| crystal | system | theory | Ti–Br separation for the bond that undergoes scission in the reaction [Å] | Mayer bond order of the reaction's scissile Ti–Br bond | Al–C separation for the bond that undergoes scission in the reaction [Å] | Mayer bond order of the reaction's scissile Al–C bond | titanium–carbon distance for the bond that the reaction forms [Å] | MBO(Ti–C) for the bond formed during the reaction |
|---|---|---|---|---|---|---|---|---|
| intermediate formed when Ti(CH3)3Br undergoes gas-phase ligand exchange with Al(CH3)3 to yield Ti(CH3)4 and Al(CH3)2Br | multiplicity 1, old and new bonds coexisting, off-pathway | ωB97X-D3(BJ) | 2.66 | 0.55 | 2.04 | 0.74 | 2.48 | 0.43 |